{"compound": "Pt(MeCp)Me3 adsorbed on hydroxylated monoclinic HfO2(001), with 7.6 bridging OH per nm²", "system": "adsorbed as the whole molecule, 0.95 per square nanometre", "method": "HSE06-D3//r²SCAN+rVV10", "remark": "not checked against measurements", "adsorption energy (negative if bound) [eV]": -1.01}
{"compound": "Ru(cod)(CO)3 adsorbed on Ru(0001) precovered with 7.5 CO per nm²", "system": "1.59 nm² cell, cod: 1,5-cyclooctadiene", "method": "rev-vdW-DF2", "remark": "this method missed its lab check on clean surfaces; a ligand is bound by another atom than usual", "adsorption energy (negative if bound) [eV]": -3.63, "change in adsorption energy from the clean surface (positive if weaker) [eV]": 0.48}
{"compound": "atomic N adsorbed on fluorinated anatase TiO2(001), with 4.7 terminal F per nm²", "system": "coverage 0.78 per nm²", "method": "ωB97M-V//r²SCAN+rVV10", "remark": "not checked against measurements; the real surface's reconstruction is left out; a bond of the surface opens", "adsorption energy (negative if bound) [eV]": -1.62, "adsorption energy (against half a free N2 molecule) [eV]": 3.39}
{"compound": "SiH₃N(CH₃)₂ adsorbed on CsCl-type RuSi(110), Ru/Si termination, O precoverage 12.3 nm⁻²", "system": "lateral cell area: 0.97 nm²", "method": "RPBE//rev-vdW-DF2", "remark": "the same calculation in rev-vdW-DF2 missed its lab check on clean surfaces; the surface itself rearranges; the layer rearranges into a lower form than its reference; an adsorbed state may be short-lived; it may split as it lands; the search may have missed a lower arrangement of the layer; may include a further rebuilding of the surface", "adsorption energy (negative if bound) [eV]": 0.26}
{"compound": "SiH(NMe2)3 adsorbed on bare wurtzite ZnO(10-10)", "system": "adsorbed as the whole molecule, 0.75 per square nanometre", "method": "HSE06-D3//r²SCAN+rVV10", "remark": "not checked against measurements; partly dissociated, with a bond stretched by over 18%; at best metastable, as a reacted form is lower in r2SCAN+rVV10", "adsorption energy (negative if bound) [eV]": -2.42}
{"compound": "AlCl3 adsorbed on Al-terminated γ-TiAl(110) precovered with 4.4 N(CH3)2 per nm²", "system": "lateral cell area: 1.37 nm²", "method": "r²SCAN+rVV10//rev-vdW-DF2", "remark": "the same calculation in rev-vdW-DF2 missed its lab check on clean surfaces; the surface itself rearranges; the layer rearranges into a higher form than its reference, and a lower one may exist; the slab's lower magnetic state isn't used", "adsorption energy (negative if bound) [eV]": -1.11}
{"compound": "enol-form 1,1,1,5,5,5-hexafluoroacetylacetone on bare In₀.₅Ga₀.₅As(110)", "system": "adsorbed as the whole molecule, 0.69 per square nanometre", "method": "ωB97M-V//r²SCAN+rVV10", "remark": "the same calculation in r2SCAN+rVV10 missed its lab check; the alloy is an ordered stand-in", "adsorption energy (negative if bound) [eV]": -1.21}
{"compound": "SiCl₄* on Si-terminated NiSi₂(111) precovered by CH₃* at 3.5 nm⁻²", "system": "lateral cell area: 1.15 nm²", "method": "r²SCAN+rVV10//rev-vdW-DF2", "remark": "the same calculation in rev-vdW-DF2 missed its lab check on clean surfaces", "adsorption energy (negative if bound) [eV]": -0.43, "change in adsorption energy from the clean surface (positive if weaker) [eV]": -0.01}
{"compound": "Zr(NMe2)4 adsorbed on fluorinated bixbyite In2O3(111), with 3.4 bridging F per nm²", "system": "adsorbed as the whole molecule, 0.56 per square nanometre", "method": "r²SCAN+rVV10", "remark": "not checked against measurements; a bond of the surface opens", "adsorption energy (negative if bound) [eV]": -3.17}
{"compound": "Ta(NMe2)5 adsorbed on hydroxylated hexagonal La2O3(0001), with 10.0 OH per nm²", "system": "adsorbed as the whole molecule, 0.83 per square nanometre", "method": "RPBE-D3//r²SCAN+rVV10", "remark": "not checked against measurements; one of several forms of this termination; the surface is metastable, as it has a lower form; a bond of the surface opens", "adsorption energy (negative if bound) [eV]": -1.39}
{"compound": "octafluorocyclobutane adsorbed on a free monolayer of WS2", "system": "adsorbed as the whole molecule, 0.72 per square nanometre", "method": "RPBE-D3//r²SCAN+rVV10", "remark": "not checked against measurements", "adsorption energy (negative if bound) [eV]": -0.24}
{"compound": "Al(CH₃)F₂ adsorbed on Al-terminated D023-ZrAl₃(110)", "method": "rev-vdW-DF2", "remark": "this method missed its lab check", "adsorption energy (negative if bound) [eV]": -1.99, "formation energy (against Al(s), CH4(g), HF(g) and H2(g)) [eV]": -4.05}
{"compound": "Co(iPr-amd)2 adsorbed on Si-terminated CoSi2(111) precovered with 4.0 CH3 per nm²", "system": "1.49 nm² cell, iPr-amd: N,N'-diisopropylacetamidinate", "method": "r²SCAN+rVV10//rev-vdW-DF2", "remark": "the same calculation in rev-vdW-DF2 missed its lab check on clean surfaces; may be bound too weakly, as this method favours another spin", "adsorption energy (negative if bound) [eV]": -0.93}
{"compound": "aniline adsorbed on α-cristobalite SiO2(101) with 4.9 Cl per nm²", "system": "adsorbed as the whole molecule, 0.61 per square nanometre", "method": "rev-vdW-DF2//r²SCAN+rVV10", "remark": "not checked against measurements", "adsorption energy (negative if bound) [eV]": -0.38}
{"compound": "CH₃ adsorbed on the clean m-ZrO₂(1̄11) surface", "system": "adsorbed as the whole molecule, 0.75 per square nanometre", "method": "r²SCAN+rVV10", "remark": "not checked against measurements", "adsorption energy (negative if bound) [eV]": -0.48}
{"compound": "AlCl3 adsorbed on Al-terminated θ-CuAl2(001) precovered with 3.8 (Cp) per nm²", "system": "lateral cell area: 1.83 nm²", "method": "rev-vdW-DF2", "remark": "this method missed its lab check on clean surfaces; the surface itself rearranges; the search may have missed a lower arrangement of the layer", "adsorption energy (negative if bound) [eV]": -1.27}
{"compound": "AlCl3 adsorbed on Al/Ir-terminated IrAl(110) precovered with 7.8 Cl per nm²", "system": "1.02 nm² cell", "method": "optB88-vdW//rev-vdW-DF2", "remark": "the same calculation in rev-vdW-DF2 missed its lab check on clean surfaces; an adsorbed state may be short-lived; it may split as it lands", "adsorption energy (negative if bound) [eV]": 0.95, "change in adsorption energy from the clean surface (positive if weaker) [eV]": 3.03}
{"compound": "Ni(tmeda)Cl2 adsorbed on Ni/Si-terminated NiSi(111) precovered with 5.2 Cl per nm²", "system": "1.54 nm² cell, tmeda: tetramethylethylenediamine", "method": "r²SCAN+rVV10//rev-vdW-DF2", "remark": "the same calculation in rev-vdW-DF2 missed its lab check on clean surfaces; the layer rearranges into a higher form than its reference, and a lower one may exist; the search may have missed a lower arrangement of the layer; may be bound too weakly, as this method favours another spin", "adsorption energy (negative if bound) [eV]": -0.86}
{"compound": "C₂H₄* on Al/Ru-terminated RuAl(110)", "method": "RPBE//rev-vdW-DF2", "remark": "the same calculation in rev-vdW-DF2 missed its lab check", "adsorption energy (negative if bound) [eV]": -0.63, "formation energy (against CH4(g) and H2(g)) [eV]": 1.79}
{"compound": "MoH2Cp2 adsorbed on Mo(321) precovered with 10.8 H per nm²", "system": "lateral cell area: 1.67 nm²", "method": "RPBE//rev-vdW-DF2", "remark": "the same calculation in rev-vdW-DF2 missed its lab check on clean surfaces; an adsorbate's ring lies on the surface, and has nearly left its metal", "adsorption energy (negative if bound) [eV]": -0.33}
{"compound": "Ti(OiPr)4 adsorbed on bare β-Si3N4(0001)", "system": "coverage 0.67 per nm², intact", "method": "rev-vdW-DF2//r²SCAN+rVV10", "remark": "not checked against measurements; the surface is metastable, as it has a lower form", "adsorption energy (negative if bound) [eV]": -5.50}
{"compound": "Al(dmap)(CH3)2 adsorbed on Al-terminated NiAl(100)", "system": "dmap: 1-dimethylamino-2-propoxide", "method": "optB88-vdW//rev-vdW-DF2", "remark": "the same calculation in rev-vdW-DF2 missed its lab check; some starts fell apart, so it may be short-lived", "adsorption energy (negative if bound) [eV]": -2.32, "formation energy (against Al(s), CH4(g), H2O(g), NH3(g) and H2(g)) [eV]": 1.59}
{"compound": "adsorbed NO on Si–Ti-terminated C54-TiSi₂(131) (lattice constants ordered a < b < c)", "method": "RPBE//rev-vdW-DF2", "remark": "the same calculation in rev-vdW-DF2 missed its lab check", "adsorption energy (negative if bound) [eV]": -2.93, "formation energy (against NH3(g), H2O(g) and H2(g)) [eV]": 1.16}
{"compound": "CO₂ on tetragonal WSi₂(112), Si-terminated, precovered with CO (9.6 nm⁻²)", "system": "lateral cell area: 1.24 nm²", "method": "RPBE//rev-vdW-DF2", "remark": "the same calculation in rev-vdW-DF2 missed its lab check on clean surfaces; the surface itself rearranges; the layer rearranges into a lower form than its reference; an adsorbed state may be short-lived; the layer has a lower arrangement that the search missed; the search may have missed a lower arrangement of the layer; may include a further rebuilding of the surface; the layer is metastable", "adsorption energy (negative if bound) [eV]": 1.18}